Task: estimate the r²SCAN result for GaBa2Se3 in C2/m, monoclinic.
Answer: formation energy -1.78 eV per atom